Computed values

Crystal; System; Functional; Remark; Result
Mo(110) surface with an ethylcyclopentadienyl adlayer; slab cell with a surface area of 1.12 nm²; optB88-vdW//rev-vdW-DF2; not checked against measurements; "integral formation energy per adsorbate at 0.9 nm⁻², CH₄(g)/H₂(g) references 4.62 eV; integral formation energy per adsorbate at 1.8 nm⁻², CH₄(g)/H₂(g) references 4.69 eV; integral formation energy per adsorbate at 2.7 nm⁻², CH₄(g)/H₂(g) references 4.75 eV; integral formation energy per adsorbate at 3.6 nm⁻², CH₄(g)/H₂(g) references 5.09 eV"
NH₂-covered α-cristobalite SiO₂(101) (4.9 groups per 100 Å²); reaction N-H* + HfCl4 → N-HfCl3* + HCl (first ligand exchange), in-plane supercell area 1.63 nm²; transition-state theory on rev-vdW-DF2//r2SCAN+rVV10; "r2SCAN+rVV10 missed its lab check on barriers; the products lie above the transition state; the surface is metastable, as it has a lower form"; "log10 of the reaction rate per free site in s⁻¹ from the gas at 1 Torr and 300 °C 2.7; log10 of the reaction rate per free site in s⁻¹ from the gas at 1 Torr and 400 °C 2.2; lg(k/s⁻¹), adsorbed state → TS, at 100 °C -1.1; lg(k/s⁻¹), adsorbed state → TS, at 200 °C 1.7; lg(k/s⁻¹), adsorbed state → TS, at 300 °C 3.5; lg(k/s⁻¹), adsorbed state → TS, at 400 °C 4.8"
unsupported ultrathin film of rutile-phase SnO₂ (P42/mnm) consisting of 4 cation planes parallel to (101); nothing adsorbed on either face; r2SCAN+rVV10; "the same calculation in HSE06 missed its lab check; the k-mesh can miss a band edge"; E_vac − E_VBM(bulk) averaged over both surfaces 7.89 eV
scission of a ring bond in cyclo[CCCCH(O)CH]*, yielding CCHCH(O)CC*, on Ru(101̄5); -; rev-vdW-DF2; not checked against measurements; surface reaction energy ΔE, each adsorbate in its own cell -0.70 eV